Q: What does RPBE give for a (100) slab of magnesium zinc oxide (Mg5ZnO6) (C2/m) (6.3 Å film) (remark: doubtful: it includes the strain energy of another functional's geometry)?
A: The surface energy is 0.75 J/m2.

Q: What does GGA-PBE give for a (10-10) slab of β-CuCl (6.6 Å film)?
A: The surface energy is 0.02 J/m2.

Task: estimate the PET-OMat-S (machine-learned potential) result for a (10-10) slab of hexagonal FeGe (10.0 Å film).
Answer: surface energy 1.46 J/m2

Q: What does GGA-PBE give for a (11-20) slab of ordered ZnS0.4Se0.4Te0.2 (R3m) (4.0 Å film)?
A: The surface energy is 0.19 J/m2.

Q: What does MACE-MPA-0 (machine-learned potential) give for a (100) slab of barium copper ruthenium arsenide (BaCuRuAs2) (I-4m2) (4.1 Å film)?
A: The surface energy is 0.63 J/m2.

Task: estimate the MACE-MPA-0 (machine-learned potential) result for a (001) slab of orthorhombic PtSi (6.0 Å film).
Answer: surface energy 1.27 J/m2

Task: estimate the r²SCAN result for a (010) slab of Ti2CN (Pmmn) (4.2 Å film) (remark: doubtful: it includes the strain energy of another functional's geometry).
Answer: surface energy 1.72 J/m2

Q: What does r²SCAN give for a (010) slab of orthorhombic AlAgO2 (6.9 Å film)?
A: The surface energy is 1.57 J/m2.

Q: What does GGA-PBE give for a (11-20) slab of Hg2MgS2Se (P3m1) (8.4 Å film) (remark: doubtful: it includes the strain energy of another functional's geometry)?
A: The surface energy is 0.29 J/m2.

Q: What does GGA-PBE give for a (100) slab of MnP-type PtGe (11.5 Å film) (remark: doubtful: it includes the strain energy of another functional's geometry)?
A: The surface energy is 1.17 J/m2.

Q: What does SevenNet-0 (machine-learned potential) give for a (11-20) slab of KNO3-III (5.5 Å film)?
A: The surface energy is 0.22 J/m2.

Task: estimate the SevenNet-0+D3(BJ) (machine-learned potential) result for a (101) slab of barium indium oxide (Ba3In2O6) (I4/mmm) (4.1 Å film).
Answer: surface energy 0.81 J/m2

Task: estimate the r²SCAN result for a (110) slab of TiTaRe2 intermetallic (Fm-3m) (8.9 Å film) (remark: doubtful: it includes the strain energy of another functional's geometry).
Answer: surface energy 3.26 J/m2

Task: estimate the r2SCAN+rVV10+SOC result for a (111) slab of fluorite-type SrCl2 (Fm-3m) (12.0 Å film).
Answer: surface energy 0.31 J/m2

Q: What does LDA (VWN) give for the (100) surface of Au3In (Pmmn) (9.4 Å film) (remark: doubtful: it includes the strain energy of another functional's geometry)?
A: The surface energy is 1.04 J/m2.

Task: estimate the r²SCAN result for the (11-20) surface of TlIn (R-3m) (5.2 Å film) (remark: doubtful: it includes the strain energy of another functional's geometry).
Answer: surface energy 0.41 J/m2

Task: estimate the MACE-MPA-0 (machine-learned potential) result for a (11-20) slab of In3P2As (P3m1) (4.2 Å film).
Answer: surface energy 0.45 J/m2

Q: What does r²SCAN give for a (010) slab of silver sulfide (Ag2S) (Cmcm) (13.9 Å film)?
A: The surface energy is 0.26 J/m2.

Task: estimate the EAM (force field) result for a (010) slab of TiMoCo intermetallic (Ima2) (8.8 Å film).
Answer: surface energy 2.07 J/m2

Task: estimate the PET-OMat-S (machine-learned potential) result for the (010) surface of TiMoSi2 (P-6m2) (5.8 Å film).
Answer: surface energy 1.84 J/m2

Task: estimate the GGA-PBE result for a (110) slab of Fe (Fm-3m) (12.0 Å film) (remark: doubtful: it includes the strain energy of another functional's geometry).
Answer: surface energy 3.18 J/m2
Experiment gives Fe (bcc, Im-3m) a mean surface energy of 2.1 J/m².

Q: What does PW91 give for a (10-10) slab of hcp Al (14.8 Å film) (remark: doubtful: it includes the strain energy of another functional's geometry)?
A: The surface energy is 0.76 J/m2.
As measured, Al (Fm-3m) has a mean surface energy of 1.14 J/m² (in ultra high vacuum or helium).

Q: What does PET-MAD-S 1.6 (machine-learned potential) give for the (11-20) surface of BeZn2S3 (P3m1) (5.5 Å film)?
A: The surface energy is 0.55 J/m2.

Q: What does PBE+rVV10L give for a (100) slab of alpha-LiFeO2-type InLiO2 (10.8 Å film) (remark: doubtful: it includes the strain energy of another functional's geometry)?
A: The surface energy is 0.83 J/m2.

Q: What does LDA give for a (101) slab of lanthanum manganese silicide (LaMn2Si2) (I4/mmm) (3.7 Å film) (remark: doubtful: it includes the strain energy of another functional's geometry)?
A: The surface energy is 2.09 J/m2.

Q: What does LDA give for a (100) slab of palladium indium arsenide (Pd2InAs) (Pmn21) (5.3 Å film)?
A: The surface energy is 1.28 J/m2.

Q: What does GGA-PBEsol give for a (001) slab of cubic CoGe (9.2 Å film)?
A: The surface energy is 1.60 J/m2.

Q: What does PET-OMat-S (machine-learned potential) give for a (010) slab of scandium indium nitride (Sc5InN6) (C2/m) (4.8 Å film)?
A: The surface energy is 2.91 J/m2.

Q: What does SevenNet-l3i5 (machine-learned potential) give for the (100) surface of Li2GeO3 (Cmc21) (14.4 Å film)?
A: The surface energy is 0.56 J/m2.

Task: estimate the r²SCAN result for a (10-10) slab of actinium nitride (AcN) (P63mc) (7.3 Å film).
Answer: surface energy 0.76 J/m2

Q: What does r²SCAN give for the (100) surface of YScInN3 (Imm2) (10.0 Å film)?
A: The surface energy is 2.30 J/m2.

Task: estimate the LDA result for the (010) surface of orthorhombic InS (Pnnm) (10.7 Å film) (remark: doubtful: it includes the strain energy of another functional's geometry).
Answer: surface energy 0.88 J/m2